DFT results

formula, space group, system, theory, result
MnFe3Ni4, No. 10, "neutral antisite manganese on the nickel sublattice (MnNi) (next to 8 Fe and 4 Ni), 32-atom host supercell", r²SCAN+rVV10, average DOS within approximately ±0.4 eV of the Fermi level 0.620 states/eV per atom; near-EF spin polarization -53.17 %; total spin magnetic moment of the cell 63.39 μ_B; highest spin moment of any atom 3.611 μ_B
CaLa2Ag6, No. 191, -, HSE, average DOS within approximately ±0.4 eV of the Fermi level 0.571 states/eV per atom
Zr6C5, No. 12, "neutral carbon monovacancy (VC) (site 1 of 3), 33-atom host supercell", HSE, average DOS within approximately ±0.4 eV of the Fermi level 0.243 states/eV per atom
MnAu5In, No. 123, -, r²SCAN, average DOS within approximately ±0.4 eV of the Fermi level 0.358 states/eV per atom; near-EF spin polarization -16.55 %; highest spin moment of any atom 4.336 μ_B
CoSn8, No. 157, -, r²SCAN, average DOS within approximately ±0.4 eV of the Fermi level 0.566 states/eV per atom
φ-AgIn2, I4/mcm, "Sr substituting for In, 1 in 16", r²SCAN, average DOS within approximately ±0.4 eV of the Fermi level 0.359 states/eV per atom
PtPdCu6, No. 123, "neutral antisite palladium on the platinum sublattice (PdPt), 32-atom host supercell", GGA-PBEsol, average DOS within approximately ±0.4 eV of the Fermi level 0.424 states/eV per atom
Ta4V5WC5, P3m1, "B substituting for C (site 1 of 5), 20% B", LDA, average DOS within approximately ±0.4 eV of the Fermi level 0.522 states/eV per atom
CsCl-type CoSi, Pm-3m, "Mn substituting for Co, 1 in 16", GGA-PBEsol, average DOS within approximately ±0.4 eV of the Fermi level 0.695 states/eV per atom; near-EF spin polarization -24.07 %; total spin magnetic moment of the cell 6.044 μ_B; highest spin moment of any atom 0.629 μ_B
Nb8V2Mo, No. 12, -, GGA-PBEsol, average DOS within approximately ±0.4 eV of the Fermi level 1.279 states/eV per atom; G_VRH 40.33 GPa; E_Hill 113.0 GPa; Poisson's ratio (Hill) 0.401; isotropic aggregate VP 5.321 km/s; transverse wave speed cT in a polycrystalline solid 2.164 km/s
Hf4Ni3P8, No. 115, -, GGA-PBEsol, average DOS within approximately ±0.4 eV of the Fermi level 0.398 states/eV per atom; G_VRH 84.62 GPa; E_Hill 217.2 GPa; stiffness matrix element C11 266.4 GPa; stiffness matrix element C12 109.2 GPa; stiffness matrix element C13 127.4 GPa
Ni3CuAl4, No. 229, "neutral aluminum monovacancy (VAl), 32-atom host supercell", HSE, average DOS within approximately ±0.4 eV of the Fermi level 0.268 states/eV per atom